With B2GP-PLYP-D3(BJ)//ωB97X-D3(BJ), we obtain for the gas-phase dissociative ionization e⁻ + Si(nPr)Cl2 → SiCl2 + nPr⁺ (rearranged) + 2 e⁻ (remark: not checked against measurements) a thermochemical threshold at 0 K of 9.13 eV.

Calculations on the polar dissociation of an isolated GeF4(PH3) molecule to GeF4⁻ and PH3⁺ by electron impact with PBE0-D3(BJ)//ωB97X-D3(BJ) (remark: not checked against measurements) yield a thermochemical threshold at 0 K of 8.37 eV.

Calculations on the gas-phase dissociative electron attachment e⁻ + InMe2(OCH2CF3) → InMe(OCH2CF3)⁻ + CH3 with PBE0-D3(BJ)//ωB97X-D3(BJ) (remark: not checked against measurements) yield a thermochemical threshold at 0 K of 0.58 eV.

With B2GP-PLYP-D3(BJ)//ωB97X-D3(BJ), we obtain for the gas-phase dissociative ionization e⁻ + SiF4(NHMe2) → SiF4 + HNMe2⁺ + 2 e⁻ (remark: not checked against measurements) a thermochemical threshold at 0 K of 8.68 eV.

With PBE0-D3(BJ)//ωB97X-D3(BJ), we obtain for the gas-phase dissociative electron attachment e⁻ + GeCl2(OiPr) → GeCl(OiPr) + Cl⁻ (remark: not checked against measurements) a thermochemical threshold at 0 K of -1.56 eV.

Calculations on the gas-phase dissociative electron attachment e⁻ + GaCl2(StBu) → GaCl2⁻ + StBu with PBE0-D3(BJ)//ωB97X-D3(BJ) (remark: not checked against measurements) yield a thermochemical threshold at 0 K of 0.31 eV.

With B2GP-PLYP-D3(BJ)//ωB97X-D3(BJ), we obtain for the gas-phase dissociative ionization e⁻ + NHiPr → MeCH=NH + CH3⁺ + 2 e⁻ (parent molecule: isopropylaminyl radical) (remark: not checked against measurements) a thermochemical threshold at 0 K of 10.41 eV.

Calculations on the gas-phase dissociative electron attachment e⁻ + Se(SiMe3) → Se + SiMe3⁻ with ωB97M-V//ωB97X-D3(BJ) (remark: not checked against measurements) yield a thermochemical threshold at 0 K of 2.59 eV.

Calculations on the gas-phase dissociative ionization e⁻ + TaO2H → Ta(O)H + O⁺ + 2 e⁻ with CCSD(T)//ωB97X-D3(BJ) (remark: not checked against measurements; a ground state's spin is unsure) yield a thermochemical threshold at 0 K of 20.82 eV.

Calculations on the gas-phase dissociative ionization e⁻ + GeCl3(StBu) → GeCl3 + StBu⁺ (rearranged) + 2 e⁻ with B2GP-PLYP-D3(BJ)//ωB97X-D3(BJ) (remark: not checked against measurements) yield a thermochemical threshold at 0 K of 9.50 eV.

With CCSD(T)//ωB97X-D3(BJ), we obtain for the gas-phase dissociative ionization e⁻ + GaHEt2 → GaHEt⁺ + C2H5 + 2 e⁻ (remark: not checked against measurements) a thermochemical threshold at 0 K of 9.39 eV.

Calculations on the gas-phase dissociative ionization e⁻ + GaCl2(SMe) → GaCl2 + SMe⁺ + 2 e⁻ with r2SCAN-D4//ωB97X-D3(BJ) (remark: not checked against measurements) yield a thermochemical threshold at 0 K of 12.24 eV.

With B2GP-PLYP-D3(BJ)//ωB97X-D3(BJ), we obtain for the gas-phase dissociative electron attachment e⁻ + NiPr2 → NiPr⁻ + iPr (parent molecule: diisopropylaminyl radical) (remark: not checked against measurements) a thermochemical threshold at 0 K of 2.75 eV.

Calculations on ZrF3⁻ formation by electron attachment to gas-phase ZrF4 with loss of a neutral fluorine atom with B2GP-PLYP-D3(BJ)//ωB97X-D3(BJ) (remark: not checked against measurements) yield a thermochemical threshold at 0 K of 5.69 eV.

With ωB97M-V//ωB97X-D3(BJ), we obtain for the gas-phase dissociative electron attachment e⁻ + VOF3 → VF3 + O⁻ (remark: not checked against measurements; unsure, as CCSD(T) disagrees) a thermochemical threshold at 0 K of 3.71 eV.

Calculations on the gas-phase ion-pair formation e⁻ + SiH(OEt)2 → Si(OEt)2⁺ + H⁻ + e⁻ with CCSD(T)//ωB97X-D3(BJ) (remark: not checked against measurements) yield a thermochemical threshold at 0 K of 9.36 eV.

Calculations on the gas-phase dissociative ionization e⁻ + Ru(EtCp)Et(CO) → Ru(EtCp)Et⁺ + CO + 2 e⁻ with PBE0-D3(BJ)//ωB97X-D3(BJ) (remark: not checked against measurements) yield a thermochemical threshold at 0 K of 8.67 eV.

With r2SCAN-D4//ωB97X-D3(BJ), we obtain for the gas-phase ion-pair formation e⁻ + FeCpH(CO) → FeCp(CO)⁺ + H⁻ + e⁻ (remark: not checked against measurements; a ground state's spin is unsure) a thermochemical threshold at 0 K of 9.12 eV.

With CCSD(T)//ωB97X-D3(BJ), we obtain for the gas-phase dissociative ionization e⁻ + Mo(C4H6)(CO) → Mo(C4H6)⁺ + CO + 2 e⁻ (ligand: butadiene) (remark: not checked against measurements; some of this molecule's thresholds have a large triples correction) a thermochemical threshold at 0 K of 7.97 eV.

With B2GP-PLYP-D3(BJ)//ωB97X-D3(BJ), we obtain for the gas-phase dissociative ionization e⁻ + CoCp(N2) → CoCp + N2⁺ + 2 e⁻ (remark: not checked against measurements) a thermochemical threshold at 0 K of 16.76 eV.

With r2SCAN-D4//ωB97X-D3(BJ), we obtain for the gas-phase dissociative ionization e⁻ + ZnEt(nBu) → Zn(nBu)⁺ + C2H5 + 2 e⁻ (remark: not checked against measurements) a thermochemical threshold at 0 K of 9.41 eV.

With r2SCAN-D4//ωB97X-D3(BJ), we obtain for the As(SiH3)⁺ (rearranged) + H + 2e⁻ channel in the electron ionization of gas-phase AsH(SiH3) (remark: not checked against measurements) a thermochemical threshold at 0 K of 11.23 eV.

Calculations on the gas-phase reaction e + LaCl3(C2H4) → C2H4⁺ + LaCl3 + 2e with CCSD(T)//ωB97X-D3(BJ) (remark: not checked against measurements) yield a thermochemical threshold at 0 K of 11.14 eV.

With ωB97M-V//ωB97X-D3(BJ), we obtain for the gas-phase dissociative electron attachment e⁻ + Ge(CH2tBu)Cl3 → Ge(CH2tBu)Cl2 + Cl⁻ (remark: not checked against measurements) a thermochemical threshold at 0 K of 0.38 eV.